{"compound": "HgSn₂Se₃", "space_group": "R3m", "method": "r2SCAN+rVV10", "density [g/cm³]": 6.65, "energy above competing phases [meV/atom]": 56, "cohesive energy [eV/atom]": 2.95}